First-principles data

compound; space group; system; method; hole mass (harmonic mean over directions) [m_e]; shear modulus (Hill average) [GPa]; Young's modulus (Hill average) [GPa]; elastic constant C11 [GPa]; elastic constant C12 [GPa]; elastic constant C13 [GPa]
NbSeSH; R3m; 1 + 1 superlattice; rev-vdW-DF2; 1.098; 38.29; 94.39; 220.2; 64.41; 12.87
Ac2H2ClFI2; R3m; 1 + 1 superlattice; rVV10; 1.642; 15.61; 40.72; 87.21; 25.58; 18.14